Calculated properties

Si (space group Fd-3m, No. 227), ordered alloy with tin at a site fraction x = 1/16 on the silicon sublattice, cell formula Si15Sn, SG F-43m, charge 0, tensile axis [111], other σij = 0; DFT-r2SCAN; tensile stress (true) at 15% extension 18.8 GPa; tensile stress (true) at 17.5% extension 19.1 GPa; tensile stress (true) at 20% extension 18.7 GPa; tensile stress (true) at 22.5% extension 16.5 GPa